Simulation summary

Co5Ir [P-62m, hexagonal] / DFT (r2SCAN) / cell volume per atom: 11.4 Å^3/atom
CsFeCrCl6 [C2, monoclinic] / r2SCAN+U+rVV10 shifted to the HSE06 gap / zero-frequency electronic refractive index: 1.76 / electronic dielectric constant: 3.11 / index of refraction at 589 nm: 1.81 / Δn (long-wavelength limit): 0.021 / double refraction for 589 nm light: 0.034 / energy at which direct absorption first reaches 1 per micrometre: 2.73 eV